According to r2SCAN+D3(BJ), Ag₄SF₂ in I4/mmm has an electron effective mass of 0.49 m_e.
At the r2SCAN meta-GGA level, Ta₄Ni in Fmmm shows a density of states within about 0.2 eV of the Fermi level of 1.061 states/eV per atom.
According to PBEsol+DMFT, NiAu₂ in I4/mmm has a largest lasting moment of a d shell in the paramagnet of 0.400 μB, a largest instantaneous moment of a d shell of 1.008 μB and a mass enhancement of the quasiparticles of 2.255.
At the r2SCAN meta-GGA level, S in Pm3̄m (remark: doubtful) shows a mean Fermi velocity of 15.56 10⁵ m/s.
According to HSE12s, CaLaIrCo in Amm2 has a largest spin moment on one atom of 1.949 μB.
At the r2SCAN meta-GGA level, Ge₄Si₇C in P3m1 (-0.75% biaxial strain in the (0001) plane) shows a lattice constant a of 3.761 Å, a lattice constant c of 18.71 Å, a density of 3.616 g/cm³, a mean distance to the nearest neighbour of 2.274 Å, a shortest distance from C to its first shell of neighbours of 2.017 Å and a longest distance from C to its first shell of neighbours of 2.238 Å.
At the r2SCAN meta-GGA level, PbSi₄O₉ in P6̄c2 shows a computed smallest direct gap of 3.955 eV.
According to r2SCAN meta-GGA, Pd₇Cu in I4/mmm has a density of states within about 0.2 eV of the Fermi level of 1.431 states/eV per atom, a shear modulus (Hill average) of 50.76 GPa, a Young's modulus (Hill average) of 139.4 GPa, an elastic constant C11 of 221.8 GPa, an elastic constant C12 of 163.3 GPa and an elastic constant C13 of 162.4 GPa.